Cr$_3$Co$_2$SiN [Fd$\bar{3}$m] was studied in PBEsol, where its cell volume per atom equals 10.0 Å3/atom. Within r2SCAN, Ga$_8$Ge$_2$O$_{15}$ [C2/m] is found to have a crystallographic density D$_x$ of 5.78 g/cm^3, an energy above the convex hull of competing phases of 135 meV atom⁻¹, an atomisation energy per atom of 4.79 eV/atom and a total density of states (TDOS) at E$_F$ of 0.11 per eV per atom.